First-principles data

Within harmonic transition-state theory on r²SCAN+rVV10//rev-vdW-DF2, BH2* → BH* + H* on Mo(110) (remark: the same calculation in rev-vdW-DF2 missed its lab check on barriers) is found to have a log10 of the forward rate constant in s⁻¹ (200 °C) of 9.4, a log10 of the forward rate constant in s⁻¹ (300 °C) of 10.1, a log10 of the forward rate constant in s⁻¹ (400 °C) of 10.5 and a log10 of the backward rate constant in s⁻¹ (300 °C, per site at unit coverages) of 10.1.